4H-SiC, Rh dopant on a Si site, 4H polytype, charge -2, spin 3/2, on the hexagonal site of Si, about C3v symmetry, nucleus: Si with 4 C at 1.82 to 1.91 Å, 3.09 Å from the atom with the most spin, mean of 3 alike / DD-PBE0 on HSE06 geometries (remark: the isotropic part lacks core polarization) / ²⁹Si a_iso -6.46 MHz / ²⁹Si anisotropic hyperfine parameter b (with A∥ = a + 2b) 0.36 MHz